DFT results

Nd2CuO4 in I4/mmm, +0.75% uniaxial strain along [001]
functional: MACE-MPA-0 (machine-learned potential)
energy difference ΔE with respect to the unstrained lattice: 0.447 meV atom⁻¹
σ_uniaxial (tensile > 0): 1.366 GPa

Mg6Sb3As in R-3m
functional: SevenNet-l3i5 (machine-learned potential)
formation enthalpy: -0.34 eV atom⁻¹

WMoTe4 in P-6m2
functional: rev-vdW-DF2
volume per atom: 25.4 Å³ per atom

HfVSe4 in P-3m1, biaxially strained by +2% in the (0001) plane
functional: LDA
net magnetic moment μ: 0.18 Bohr magnetons per atom

2H-SiGe, uniaxial strain ε = -2.4% along [0001]
functional: Tersoff (force field)
energy difference ΔE with respect to the unstrained lattice: 6.427 meV atom⁻¹
σ_uniaxial (tensile > 0): -4.040 GPa

BiVAs2Br2 in Pmm2
functional: optB88-vdW
net magnetic moment μ: 0.00 Bohr magnetons per atom

MnNi2TiO6 in R3
functional: PBE
net magnetic moment μ: 0.10 Bohr magnetons per atom

In3GaS4, two-dimensional structure, under an in-plane biaxial strain of +0.5%
functional: r²SCAN
remark: doubtful
VBM depth below vacuum: 6.68 eV

Hg5S4Se in R3m
functional: PET-MAD-S 1.6 (machine-learned potential)
formation enthalpy: -0.23 eV atom⁻¹

Cu4SbAs in P4mm, under uniaxial strain of +2% in the [100] direction, other dimensions fixed
functional: PBEsol
⟨dNN⟩: 2.516 Å
minimum first-shell distance around As: 2.537 Å
largest As–ligand distance in the first coordination shell: 2.764 Å

PbSnO2 in R3m, -3% biaxial strain in the (0001) plane
functional: LDA
calculated band-gap energy: 1.10 eV

Ti2CSn MAX phase
functional: r²SCAN
average DOS within approximately ±0.2 eV of the Fermi level: 0.435 states/eV per atom